Computed values

r²SCAN predicts that CoYGe$_2$ (Cmcm) has a root mean square displacement (RMSD) of Y along the crystallographic a axis at 298 K of 0.084 angstrom, an rms displacement of Y along the b axis at 298 K of 0.082 angstrom, a root-mean-square displacement of yttrium along the c axis at 298 K of 0.084 angstrom, a root mean square displacement (RMSD) of Co along the crystallographic a axis at 298 K of 0.085 angstrom, an rms displacement of Co along the b axis at 298 K of 0.076 angstrom and a root-mean-square displacement of cobalt along the c axis at 298 K of 0.081 angstrom.
r²SCAN gives Nb2CP (P63/mmc) an energy below which phonons contribute half of the electrical resistivity at 77 K of 20 meV.
r2SCAN+rVV10 predicts that InCuSe$_2$ (P3m1) (remark: may be too low, without LO-TO splitting) has a highest phonon frequency ω$_{max}$ of 251 cm⁻¹.
HSE06 + SOC gives free holes in WSc$_2$O$_6$ (P4$_2$/mnm) a Seebeck coefficient S at T = 900 K and doping concentration 1e+18 cm⁻³ of 723 μV K⁻¹, a Seebeck coefficient S at T = 900 K and doping concentration 1e+19 cm⁻³ of 525 μV K⁻¹, a Seebeck coefficient S at T = 900 K and doping concentration 1e+20 cm⁻³ of 328 μV K⁻¹ and a Seebeck coefficient S at T = 900 K and doping concentration 1e+21 cm⁻³ of 145 μV K⁻¹.
r²SCAN gives Tb4MgIr (F-43m) a superconducting gap Δ neglecting 4f magnetic moments of 0.10 meV, a London penetration depth in the absence of 4f moments of 140 nm, a superconducting ξ with 4f magnetism excluded of 270 nm, an electronic specific heat coefficient γ including electron-phonon enhancement of 17 mJ/(K² mol of formula units), a N_↑(E$_F$) + N_↓(E$_F$) of 0.79 per eV per atom and a free-carrier plasma frequency of 1.7 eV.
r2SCAN + SOC predicts that Sr5Si3 (I4/mcm) (remark: The undoped crystal's own electrons and holes change the coefficient by 10 μV/K or more up to 10²¹ per cm³ at 300 K, up to 10²¹ at 600 K and up to 10²¹ at 900 K, and the second set's often at heavier doping and lower temperature too. Those values hang on the overlap, and on giving electrons and holes the same relaxation time. r2SCAN can close a real gap. HSE06 gives these bands no gap) has an intrinsic electrical conductivity divided by the relaxation time at room temperature of 40 ×10¹⁸ per Ω m s, an intrinsic electrical conductivity divided by the relaxation time at 600 K of 41 ×10¹⁸ per Ω m s and an intrinsic electrical conductivity divided by the relaxation time at 900 K of 42 ×10¹⁸ per Ω m s.
HSE06 predicts that Li$_2$AlO$_4$B (P2$_1$/c) has an optical permittivity ε$_{opt}$ of 2.43, an index of refraction (n) of 1.56, a birefringence magnitude of 0.057, an optical reflectivity at photon energies below E$_g$ of 0.048 and an electronic polarizability of 6.23 Å³ per formula unit.
r²SCAN gives spinel ZnGa2O4 (Fd-3m) a wavenumber of the most intense infrared band of 394 cm⁻¹, an integrated molar absorption coefficient of the strongest IR band of 3082 km/mol, a total integrated IR intensity of 4299 km/mol and a maximum polar-mode LO frequency ω$_{LO}$ of 669 cm⁻¹.
r²SCAN predicts that Cu2B2SeS3 (C2) has a 1D u$_{rms}$(Cu) at 298 K of 0.097 angstrom, a 1D u$_{rms}$(B) at 298 K of 0.077 angstrom, a 1D u$_{rms}$(Se) at 298 K of 0.070 angstrom and a 1D u$_{rms}$(S) at 298 K of 0.071 angstrom.
r²SCAN predicts that Al$_2$SrAs$_2$O$_7$ (R32) has a c$_V$(298 K) of 0.534 J g⁻¹ K⁻¹.
r2SCAN+rVV10 gives AlInMgTe$_4$ (I$\bar{4}$) (evaluated at temperature T = 600 K) a lattice contribution to the thermal conductivity parallel to a of 1.6 W m⁻¹ K⁻¹, a lattice thermal conductivity along the b axis of 1.6 W m⁻¹ K⁻¹ and a c-axis phonon thermal conductivity k$_{ph}$ of 1.7 W m⁻¹ K⁻¹.
r²SCAN predicts that IrSc$_6$O$_{12}$ (R$\bar{3}$) (evaluated at temperature T = 600 K) has a lattice contribution to the thermal conductivity parallel to a of 3.4 W m⁻¹ K⁻¹, a lattice thermal conductivity along the b axis of 3.4 W m⁻¹ K⁻¹ and a c-axis phonon thermal conductivity k$_{ph}$ of 3.8 W m⁻¹ K⁻¹.